{"compound": "tetragonal copper dialuminide (101)/orthorhombic AuSn4(110)", "method": "r2SCAN+rVV10", "work of separation [J/m²]": 1.49, "shortest distance across [Å]": 2.47, "contact potential [eV]": 0.43}
{"compound": "cubic MgAu(111)/orthorhombic CaAg(010)", "method": "r2SCAN+rVV10", "work of separation [J/m²]": 1.93, "shortest distance across [Å]": 2.81, "contact potential [eV]": 1.59}
{"compound": "cubic gallium nitride (110)/orthorhombic calcium metaborate (101)", "method": "r2SCAN+rVV10", "work of separation [J/m²]": 1.56, "shortest distance across [Å]": 1.54, "interface dipole [eV]": 0.63}
{"compound": "monoclinic strontium dialuminate (100)/tetragonal copper cadmium germanium selenide (001)", "method": "r2SCAN+rVV10", "work of separation [J/m²]": 0.44, "shortest distance across [Å]": 1.96, "interface dipole [eV]": -0.76}